Computed values

Q: What does PBEsol on r2SCAN+rVV10 geometries give for a short-circuited Au(001)/PbTiO₃(001)/Au(001) capacitor with a tetragonal P4mm film (17 cation layers, TiO₂-terminated, fcc Au electrodes clamped to the film's in-plane lattice, abrupt interfaces, single-domain state) (remark: the same calculation in HSE06 missed its lab check; the electrode is strained by up to 5.7%; sensitive to the k-mesh; a band edge is near the Fermi level in r2SCAN+rVV10, so carriers may spill into the film)?
A: The electron barrier (interface that the polarization points away from) is 0.96 eV, the electron barrier (interface that the polarization points toward) is 0.13 eV, the hole barrier (interface that the polarization points away from) is 0.69 eV and the hole barrier (interface that the polarization points toward) is 1.52 eV.

Task: estimate the G0W0@ωB97X-D3(BJ)//ωB97X-D3(BJ) result for gaseous ZrCp(NMe2)3 (name: (cyclopentadienyl)tris(dimethylamido)zirconium) (remark: not checked against measurements).
Answer: binding energy of occupied level 7 (counted from the highest, with levels of like energy grouped) 12.6 eV, binding energy of occupied level 8 (counted from the highest, with levels of like energy grouped) 13.1 eV, binding energy of occupied level 9 (counted from the highest, with levels of like energy grouped) 13.2 eV, binding energy of occupied level 10 (counted from the highest, with levels of like energy grouped) 13.5 eV, binding energy of occupied level 11 (counted from the highest, with levels of like energy grouped) 13.6 eV and binding energy of occupied level 12 (counted from the highest, with levels of like energy grouped) 14.6 eV

Task: estimate the LAK on r2SCAN geometries result for an O atom (neighbours Ga at 1.85 Å (which has 4 O), Ga at 1.92 Å (4 O), Zn at 1.95 Å (3 O); 1.98 Å from the defect) at an O vacancy (charge +2; the missing O was bonded to 2 Ga and 1 Zn; nearest metals Ga at 2.3 Å, Zn at 2.3 Å, Ga at 2.4 Å, Ga at 3.1 Å and Ga at 3.4 Å) in amorphous Ga-Zn oxide (Ga:Zn = 2:1) (remark: such values missed their lab check; a learned potential made the glass).
Answer: quadrupole coupling C_Q of ¹⁷O 5.18 MHz and field-gradient asymmetry η 0.51

Task: estimate the DFT-r2SCAN result for P substituting for As at an undissociated screw dislocation in GaAs (gallium arsenide) (F-43m, no. 216) (Burgers vector 1/2⟨110⟩, line along ⟨110⟩, core structure: glide set, reconstructed with a double period, one defect per 16.0 Å of line) (remark: this method missed its lab check in Si).
Answer: binding energy to the dislocation (positive if they attract, Fermi level 0.14 eV above the valence band) 0.05 eV and binding energy to the dislocation (positive if they attract, Fermi level 0.79 eV above the valence band) 0.05 eV

Task: estimate the DFT-r2SCAN result for Pᵢ diffusion in MoN (molybdenum mononitride) (Pnma, no. 62) (ground state P on a N site with the N kicked out, highest saddle point for in-plane migration in (100), P coordinated by 1 N, host N displaced from lattice sites).
Answer: shortest P-N distance 1.60 Å, distance of P from the nearest ideal N site (a vacated one) 0.98 Å and length of P's hop 1.74 Å

Task: estimate the CCSD(T)//PBE0-D3(BJ) result for the gas-phase reaction Sn(OAc)2 → Sn(OAc) + OAc (remark: not checked against measurements; the program warned about an electronic state).
Answer: bond dissociation enthalpy at 298 K 411.3 kJ/mol

Q: What does DFT-r2SCAN give for Al-vacancy defect near the interface between Al₂O₃ and Al₀.₂₅Ga₀.₇₅N(0001) (3.4 Å into the Al0.25Ga0.75N from interface 1, the Ga face, (0001), of Al0.25Ga0.75N against Al2O3, at a site bonded to 4 N, Fermi level at the VBM of Al0.25Ga0.75N, against fcc Al) (remark: one site in one model; a broken-symmetry spin state; not checked against measurements)?
A: The formation energy (charge +1) is 9.07 eV.

Task: estimate the transition-state theory with Eckart tunneling on ωB97M-V//ωB97X-D3(BJ) result for the protonolysis reaction WBr₅ + CH₃CH(CH₃)OH → W(CH₃CH(CH₃)O)Br₄ + HBr in the gas phase (remark: this method missed its lab check on rates; overstated, as the saddle lies below the reactants; strong spin-orbit coupling is left out).
Answer: log10 of the rate constant in cm³ molecule⁻¹ s⁻¹ (100 °C, high-pressure limit) -13.9, log10 of the rate constant in cm³ molecule⁻¹ s⁻¹ (200 °C, high-pressure limit) -14.4, log10 of the rate constant in cm³ molecule⁻¹ s⁻¹ (300 °C, high-pressure limit) -14.6 and log10 of the rate constant in cm³ molecule⁻¹ s⁻¹ (400 °C, high-pressure limit) -14.8

Q: What does r2SCAN+rVV10 give for a surface Ni atom (bonded to 5 Si, and to I and Ti of the adsorbate; level with the adsorbate-free surface's top heavy atom) beside intact adsorbed TiI4 on bare, unpassivated NiSi(010) (space group No. 62, Pnma setting, b shortest) (at a coverage of 0.89/nm²) (remark: the thin slab distorts; the surface is metastable, as it has a lower form; partly dissociated, with a bond stretched by over 18%; at best metastable, as a reacted form is lower)?
A: The shortest bond length Ni-Si is 2.33 Å, the longest bond length Ni-Si is 2.66 Å, the bond length Ni-I (to the adsorbate) is 2.70 Å and the bond length Ni-Ti (to the adsorbate) is 3.20 Å.

Q: What does HSE06 on r2SCAN geometries give for an O atom (bonded to 2 In and 2 Zn; 2.82 Å from the defect) at interstitial H (charge -1; as H on metal; nearest metals In at 1.8 Å, Zn at 1.9 Å, Zn at 2.1 Å, In at 2.9 Å and In at 2.9 Å) in amorphous In-Zn-O with In:Zn = 1:2 (remark: such values missed their lab check; a learned potential made the glass; usually not the lowest form at this charge)?
A: The quadrupole coupling C_Q of ¹⁷O is 2.49 MHz.

Q: What does HSE06+D3(BJ) give for an O dangling bond (backed by three Hf) with Cl in place of the O near the interface of amorphous HfO2 on monolayer MoS2 (1.5 Å into the amorphous HfO2 from interface 2) (remark: one site in one model; shallow levels aren't counted)?
A: The stable charge across the gap of monolayer MoS2 is 0.00 e.

Q: What does ωB97M-V/SMD//B3LYP-D4 give for the aqueous cleavage of the Si-O bond of SiF-O at a bridgehead of the cage Si(OSiH2O)3SiH (a cluster model of SiO2) by HF with H3O⁺ (explicit solvation by 3 extra waters, 1 molar etchant in preassociated form, associative channel) (remark: this method missed its lab check)?
A: The gas-phase electronic part of the Gibbs energy barrier at 25 °C is 25.9 kJ/mol, the continuum solvation part of the Gibbs energy barrier at 25 °C is -37.9 kJ/mol, the zero-point part of the Gibbs energy barrier at 25 °C is 18.0 kJ/mol, the thermal enthalpy part of the Gibbs energy barrier at 25 °C is -1.8 kJ/mol and the entropic (-TΔS) part of the Gibbs energy barrier at 25 °C is 61.9 kJ/mol.